Compound  Symmetry  Method  AFQMC correction to E_coh [eV/atom]
CaGe(BO3)2  R-3  AFQMC on cohesion (against r²SCAN)  -0.06
ZnBeGe2N4  I-4  AFQMC on cohesion (against r²SCAN)  0.04
chalcopyrite AgGaTe2  -  AFQMC on cohesion (against r²SCAN+rVV10)  -0.12
ordered Sr0.25Ca0.75O  Pm-3m  AFQMC on cohesion (against r²SCAN)  -0.14
CdInAsS  R3m  AFQMC on cohesion (against r²SCAN+rVV10)  -0.11
SrMg2P2  P-3m1  AFQMC on cohesion (against r²SCAN+rVV10)  -0.18
chalcopyrite MgSnAs2  -  AFQMC on cohesion (against r²SCAN+rVV10)  -0.12
Ge3P4  P-43m  AFQMC on cohesion (against r²SCAN)  0.11
antifluorite Be2C  -  AFQMC on cohesion (against r²SCAN)  -0.18
CdI2-type MgI2  P-3m1  AFQMC on cohesion (against r²SCAN+rVV10)  -0.06
ordered Mg0.5Cd0.5Se  P-4m2  AFQMC on cohesion (against r²SCAN+rVV10)  -0.14